DFT results

r2SCAN predicts that Pb substituting for Ta (next to 8 Nb) in Ta4Nb5 (P-3m1, No. 164) (substituted fraction x = 1/16) has a lattice constant a of 4.689 Å, a lattice constant c of 8.593 Å, a mean dopant-site bond length (CN = 8) of 2.936 Å and a relative change in mean atomic volume of 0.921 %.